Computed values

compound, space group, functional, result, measured
Sr3Co4Sn4, I-43m, r2SCAN meta-GGA, real permittivity ε′ at 633 nm -2.1; imaginary relative permittivity (2nk) at 633 nm 16, -
C12H10N4O2, P21/c, r2SCAN+rVV10, elastic stiffness constant C11 19.7 GPa; elastic stiffness constant C12 15.2 GPa; elastic stiffness constant C13 7.1 GPa; elastic stiffness constant C22 40.4 GPa; elastic stiffness constant C23 7.2 GPa; elastic stiffness constant C33 41.3 GPa, -
doubly ordered perovskite NaYNiWO6, -, r2SCAN+U, K_0 150 GPa, -
PdAsSe, P213, r2SCAN meta-GGA, modulus of rigidity 39.3 GPa; elastic modulus 105 GPa; ν 0.33; mass per unit volume 7.46 g/cm³; bulk modulus under hydrostatic loading 104 GPa; universal elastic anisotropy index 0.16, "PdAsSe (kalungaite, Pa-3): density = 7.59 g/cm³ (calculated from X-ray cell, natural mineral)"
NiCr2V3(PO4)6, P1, r2SCAN+U, ΔH_f -2.38 eV/atom, -
C16H14CdN6, P21/c, r2SCAN+rVV10, conduction-band effective mass 7.30 m_e, -
ScNbRh2, P4/mmm, r2SCAN meta-GGA, Sc–Rh nearest-neighbor distance 2.76 Å; Nb–Rh nearest-neighbor distance 2.78 Å, -
Li12Mo5O17, P-1, r2SCAN+U, Pugh's ductility index (B/G) 1.52; longitudinal sound velocity v_L 6.61 km s⁻¹; transverse acoustic velocity 3.91 km s⁻¹; mean sound velocity v_m 4.33 km s⁻¹; Debye temperature 615 K; theoretical minimum κ_L 1.8 W/(m K), -
V2RhPd2, I4/mmm, r2SCAN meta-GGA, total magnetic moment per atom 0.00 μ_B/atom, -
Cu3SiO4, I-42m, HSE06 hybrid DFT, largest eigenvalue of the hole effective mass tensor 9.6 m_e; DOS effective mass m*_DOS (holes) 8.8 m_e; effective density of states in the valence band at 300 K 6.6e+20 per cm³, -
CaRhPdAs2, I-4m2, r2SCAN meta-GGA, imaginary part of the interband dielectric function at 3 eV 11; imaginary part of the interband dielectric function at 5 eV 5.8, -
Ti5CuSn3, P63/mcm, r2SCAN meta-GGA, Drude plasma frequency 2.43 eV; RMS Fermi velocity 2.51 ×10⁵ m/s; ρ_0λ product 22.2 ×10⁻¹⁶ Ω m²; plasma frequency along the direction where it is lowest 1.86 eV; highest plasma frequency ω_p in any direction 3.29 eV; resistivity–mean free path product along the best axis 12.7 ×10⁻¹⁶ Ω m², -
C15H10ClNO, P-1, r2SCAN+rVV10, hole effective mass along a direction 8° from [11−1] 1.7 m_e; effective hole mass along a direction 25 degrees from the crystallographic b axis 18 m_e, -
Mg4Zn5, I4/mmm, r2SCAN meta-GGA, imaginary part of the interband dielectric function at 3 eV 5.8; imaginary part of the interband dielectric function at 5 eV 1.2, -
Cu2U3Se7, P63, r2SCAN meta-GGA, calculated bandgap energy 0.28 eV, -
KHg2PdBr8, P-1, r2SCAN+rVV10, ΔH_f -0.69 eV/atom, -
Ba2RhCu3Sb4, P-4m2, r2SCAN meta-GGA, (ρλ)_max (worst transport axis) 80.9 ×10⁻¹⁶ Ω m², -
LaY14In, Amm2, r2SCAN meta-GGA, volume magnetization μ_0M 0.023 T; spin polarisation at the Fermi level 2 %, -
Fe3Co2Ga3, R3m, r2SCAN meta-GGA, Co–Ga nearest-neighbor distance 2.45 Å; Fe–Ga nearest-neighbor distance 2.46 Å; NN Fe–Fe separation 2.51 Å, -
CsLiTlSb, R3m, r2SCAN+rVV10, conduction-band effective mass 0.34 m_e, -
ScHf2N3, P-3m1, r2SCAN meta-GGA, Fermi-level DOS projected onto Sc 3d orbitals (per eV per Sc atom) 0.35; Fermi-level DOS projected onto Hf 5d orbitals (per eV per Hf atom) 0.41; Fermi-level DOS projected onto N 2p orbitals (per eV per N atom) 0.080, -
Tl3CeBi3Se8, R-3m, r2SCAN+rVV10, n(Tl 6s) per atom summed over filled states 1.9; centroid of the occupied Tl 6s PDOS (E_VBM = 0) -4.63 eV; n(Tl 6p) per atom summed over filled states 1.0; n(Ce 5d) per atom summed over filled states 2.1; n(Ce 4f) per atom summed over filled states 1.0; centroid of the occupied Ce 4f PDOS (E_VBM = 0) -1.16 eV, -
Fe6GeSi, P4/mmm, r2SCAN meta-GGA, V_zz(Ge) -1.18 ×10²¹ V/m²; quadrupole asymmetry parameter for germanium 0.00; Ge quadrupolar coupling constant C_Q (absolute value) 5.61 MHz; highest ν_NQR(Ge) 0.934 MHz; V_zz(Si) -0.28 ×10²¹ V/m²; quadrupole asymmetry parameter for silicon 0.00, -
Sc5Mg2Pd2Ga, P4/mbm, r2SCAN meta-GGA, CIELAB lightness L* 79; color coordinate a* -2; CIE b* 3; C* (CIELAB color) 3, -